First-principles data

At the RPBE//rev-vdW-DF2 level, the reaction Ir(acac)3* → Ir(CH3C(O)CC(CH3)O)(acac)2* + H* on Ir(111) precovered with 7.4 Si per nm² (1.61 nm² cell, acac: acetylacetonate) shows an activation barrier from the adsorbed reactant of 0.86 eV, an energy of the transition state relative to the gas-phase reactant of 0.74 eV and an energy of the transition state less that on the clean surface, both relative to the gas of -1.33 eV.

At the RPBE//rev-vdW-DF2 level, the reaction CH3CH(CH3)CH(CH3)CH3* → CH3CH(CH3)C(CH3)CH3* + H* on Ru(0001) (remark: the reactant is unbound in this method, so this means little) shows an activation barrier from the adsorbed reactant of 1.35 eV.

According to optB88-vdW//rev-vdW-DF2, the H-elimination step SiHN(C(CH₃)(NCH₃))(CH₃)(ad) → SiN(C(CH₃)(NCH₃))(CH₃)(ad) + H(ad) on Cu(111) (remark: the same calculation in rev-vdW-DF2 missed its lab check) has an activation barrier from the adsorbed reactant of 0.51 eV.

According to optB88-vdW//rev-vdW-DF2, the reaction Ta(NH3)Cl4* → TaCl4* + NH3* on N-terminated ε-TaN(10-11) (remark: the same calculation in rev-vdW-DF2 missed its lab check) has an activation barrier from the adsorbed reactant of 1.03 eV.

At the r²SCAN+rVV10//rev-vdW-DF2 level, CH₂CO(ads) → CH₂C(ads) + O(ads) on the Mo(111) surface (remark: the same calculation in rev-vdW-DF2 missed its lab check) shows an activation barrier from the adsorbed reactant of 0.38 eV and an energy of the transition state relative to the gas-phase reactant of -2.54 eV.

At the RPBE//rev-vdW-DF2 level, the reaction SiH4* → SiH3* + H* on Ni/Si-terminated NiSi(111) precovered with 1.9 acac per nm² (1.54 nm² cell, acac: acetylacetonate) (remark: the reactant is unbound in this method, so this means little) shows an activation barrier from the adsorbed reactant of 0.37 eV.

At the rev-vdW-DF2 level, the reaction SiBr3I* → SiBr2I* + Br* on Si-terminated hexagonal MoSi2(10-11) (remark: this method missed its lab check; the surface itself rearranges) shows an activation barrier from the adsorbed reactant of 0.48 eV and an energy of the transition state relative to the gas-phase reactant of -0.13 eV.

At the optB88-vdW//rev-vdW-DF2 level, the reaction AlClI* → AlI* + Cl* on Al-terminated Al3Ta(110) (remark: the same calculation in rev-vdW-DF2 missed its lab check) shows an activation barrier from the adsorbed reactant of 0.47 eV.

According to rev-vdW-DF2, the reaction Rh(acac)(CO)2* → Rh(CO)2* + acac* on Rh(111) precovered with 23.5 B per nm² (1.57 nm² cell, acac: acetylacetonate) (remark: this method missed its lab check on clean surfaces' barriers; the surface itself rearranges; the layer has a lower arrangement that the search missed; the saddle has no imaginary mode on a rigid slab; the search may have missed a lower arrangement of the layer) has an activation barrier from the adsorbed reactant of 2.13 eV.

At the optB88-vdW//rev-vdW-DF2 level, the reaction Ni(dmap)* → Ni(CH3N(CH3)CH2C(CH3)O)* + H* on Ni-terminated δ-Ni2Si(100) (axes b < a < c) (dmap: 1-dimethylamino-2-propoxide) (remark: the same calculation in rev-vdW-DF2 missed its lab check) shows an activation barrier from the adsorbed reactant of 0.89 eV.

At the optB88-vdW//rev-vdW-DF2 level, *SiClI₂ → *SiClI + *I on Mo₃Si(110) (Si-terminated) (remark: the same calculation in rev-vdW-DF2 missed its lab check) shows an activation barrier from the adsorbed reactant of 0.20 eV.

At the optB88-vdW//rev-vdW-DF2 level, the reaction Ti(C6H6)(NH2)* → Ti(C6H6)* + NH2* on N/Ti-terminated TiN(100) (remark: the same calculation in rev-vdW-DF2 missed its lab check) shows an activation barrier from the adsorbed reactant of 1.49 eV.

According to r²SCAN+rVV10//rev-vdW-DF2, SiIOC(CH₃)(CHC(CH₃)(O))* → SiOC(CH₃)(CHC(CH₃)(O))* + I* on Co/Si-terminated CoSi(100) (remark: the same calculation in rev-vdW-DF2 missed its lab check; close to its periodic image, so may depend on the cell's size; the slab's lower magnetic state isn't used) has an activation barrier from the adsorbed reactant of 0.78 eV.

At the RPBE//rev-vdW-DF2 level, splitting of chemisorbed CHNH into adsorbed CNH and a hydrogen adatom on Si-terminated C54-type TiSi₂(111) shows an activation barrier from the adsorbed reactant of 1.63 eV.

At the optB88-vdW//rev-vdW-DF2 level, scission of surface-bound CH₃C into surface-bound CH₃ and a carbon adatom on the Al/Ni termination of NiAl(110) (remark: the same calculation in rev-vdW-DF2 missed its lab check) shows an activation barrier from the adsorbed reactant of 1.45 eV.

At the r²SCAN+rVV10//rev-vdW-DF2 level, H elimination from adsorbed cyclo[C(CHCH)CHCHCHCH] to adsorbed cyclo[C(CHC)CHCHCHCH] plus adsorbed H on the Al-terminated RuAl(100) surface (remark: the same calculation in rev-vdW-DF2 missed its lab check) shows an activation barrier from the adsorbed reactant of 1.06 eV.

At the RPBE//rev-vdW-DF2 level, the reaction Zr(CH3NCH2)(N(CH3)2)2(Cp)* → Zr(N(CH3)2)2(Cp)* + CH3NCH2* on Si-terminated ZrSi2(021) (axes c < a < b) shows an activation barrier from the adsorbed reactant of 1.07 eV.

At the r²SCAN+rVV10//rev-vdW-DF2 level, the reaction CH₂NH₂* → CH₂* + NH₂* on Ru/Si-terminated CsCl-type RuSi(110) (remark: the same calculation in rev-vdW-DF2 missed its lab check; the barrier may be too low, as DFT didn't follow the whole path) shows an activation barrier from the adsorbed reactant of 1.38 eV.

At the optB88-vdW//rev-vdW-DF2 level, the reaction AlH2(N(CH3)2)* → AlH2* + N(CH3)2* on Al-terminated θ-CuAl2(001) (remark: the same calculation in rev-vdW-DF2 missed its lab check) shows an activation barrier from the adsorbed reactant of 0.96 eV and an energy of the transition state relative to the gas-phase reactant of -1.35 eV.

At the optB88-vdW//rev-vdW-DF2 level, the reaction CH3C(C)CH3* → CH3C(C)CH2* + H* on Al-terminated Al3Ti(110) (remark: the same calculation in rev-vdW-DF2 missed its lab check) shows an activation barrier from the adsorbed reactant of 1.18 eV.

At the r²SCAN+rVV10//rev-vdW-DF2 level, the reaction CH3N(CH3)CHCHN(CH3)CH3* → CH3N(CH3)CHCN(CH3)CH3* + H* on Co(0001) (remark: the same calculation in rev-vdW-DF2 missed its lab check) shows an activation barrier from the adsorbed reactant of 0.50 eV and an energy of the transition state relative to the gas-phase reactant of -1.71 eV.

At the r²SCAN+rVV10//rev-vdW-DF2 level, the reaction CH2C* → CHC* + H* on Co/Si-terminated CoSi2(110) (remark: the same calculation in rev-vdW-DF2 missed its lab check) shows an activation barrier from the adsorbed reactant of 0.96 eV.

At the RPBE//rev-vdW-DF2 level, MoCl* → Mo* + Cl* on Si-terminated Mo₅Si₃(110) shows an activation barrier from the adsorbed reactant of 1.59 eV.

According to r²SCAN+rVV10//rev-vdW-DF2, the reaction C2H6* → 2 CH3* on Mo/N-terminated β-Mo2N(001) (remark: the same calculation in rev-vdW-DF2 missed its lab check) has an activation barrier from the adsorbed reactant of 2.44 eV and an energy of the transition state relative to the gas-phase reactant of 2.01 eV.

At the RPBE//rev-vdW-DF2 level, the elementary step cyclo[CH(SiH)CHCHCHCH]* → cyclo[CH(Si)CHCHCHCH]* + H* over Si-terminated RhSi(011) (MnP structure, lattice parameters b < a < c) shows an activation barrier from the adsorbed reactant of 0.38 eV.

At the rev-vdW-DF2 level, the reaction cod* → cyclo[CH2CH2CHCHCH2CHCHCH]* + H* on Al/Ir-terminated IrAl(110) (cod: 1,5-cyclooctadiene) (remark: this method missed its lab check) shows an activation barrier from the adsorbed reactant of 0.80 eV and an energy of the transition state relative to the gas-phase reactant of -1.05 eV.